tetragonal (P42/nmc) ZrO2 with La on 6.25% of the cation sites and compensating vacancies on 1.56% of the O sites (clamped to the polar phase's (111) plane at 0% biaxial strain, in its own lowest orientation, one quasi-random Zr30La2O63 cell) was studied in r2SCAN+rVV10 (remark: not checked against measurements), where its ε∞ (mean) equals 5.04.

Within r2SCAN, Hg on Zr's site in monoclinic ZrO2 (P21/c) (in its lowest form at each charge) (remark: not checked against measurements) is found to have a lowest principal elastic dipole moment at charge -2 and EF = Ev (positive sign: defect expands the lattice) of 6.8 eV, an intermediate principal value of the elastic dipole tensor (positive = expansive) for charge state -2, Fermi level at the VBM of 12.2 eV and an elastic dipole tensor, max. principal value (q = -2, EF at VBM, > 0 for expansion) of 17.9 eV.

P substituting for Sc at the coincidence interface of Al3Sc(111) with two sheets of graphene (one solute atom per 0.87 nm², matched at 3:16 surface cells, rotated by 30°, graphene strained by 1.8% and 1.8%) was studied in rev-vdW-DF2 (remark: the same calculation in r2SCAN missed its lab check; an idealized interface, with no sites tried inside the graphene), where its Rice-Wang embrittlement energy per solute atom, signed negative for embrittlers and positive for cohesion enhancers, solute ending up on the Al3Sc fracture surface equals -0.18 eV.

Within ωB97M-V/SMD//B3LYP-D4 with no outer waters, the aqueous conversion of [Sn(H3SiO4)(H2O)4]⁺ (roughly square pyramidal, singlet, ligand bound by 1 O, protonated at O ×3) to [Sn(H3SiO4)(H2O)2]⁺ (trigonal pyramidal, singlet, ligand bound by 1 O, protonated at O ×3) (balanced by liquid water; ligand, in any protonation state: silicate) (remark: not checked against measurements) is found to have a standard Gibbs energy change at 25 °C of -10.0 kJ/mol.